r2SCAN gives TiNb2Mo3 (Cmm2) (+3.6% biaxial strain in the (100) plane, other dimensions held) a calculated bandgap energy of 0.00 eV.

PBEsol+D3 gives Ag2ZnIn (Fmmm) a calculated bandgap energy of 0.00 eV.